DFT results

Q: What does r²SCAN give for m-phase ZrO$_{2}$ (P21/c) containing barium at 3.12% and tungsten at 3.12% of all cations (fully relaxed, single Zr$_{30}$BaWO$_{64}$ SQS) (remark: not checked against measurements)?
A: The energy relative to the polar Pca21 phase is -35.7 meV per formula unit.

Task: estimate the r²SCAN result for monoclinic (P21/c) ZrO2 with Al on 3.12% of the cation sites and V on 3.12% of the cation sites (stress-free, one quasi-random Zr30AlVO64 cell) (remark: not checked against measurements).
Answer: energy relative to the polar Pca21 phase -48.2 meV per formula unit